Computed values

tetragonal FeTi$_2$Zr in P4/mmm, No. 123 / DFT (r2SCAN) / resistivity times mean free path along worst axis: 13.0 ×10⁻¹⁶ Ω m² / spin polarisation of current: 11 %
tetragonal BBaGaIr$_2$ in I4mm, No. 107 / DFT (r2SCAN) / mean interband ε2 from 800 to 2500 nm: 17
monoclinic InO$_6$PdSr$_2$ in P2$_1$/c, No. 14 / DFT (r2SCAN) / electrons per atom (filled shells, Pd 4d): 7.7 / band centre from the Fermi level (filled shells, Pd 4d): -4.04 eV / electrons per atom (filled shells, In 5s): 0.5 / band centre from the Fermi level (filled shells, In 5s): -5.50 eV / electrons per atom (filled shells, In 5p): 0.7 / band centre from the Fermi level (filled shells, In 5p): -3.36 eV
titanite-type AlCaO$_5$Ta / DFT (r2SCAN) / electron effective mass: 1.20 electron masses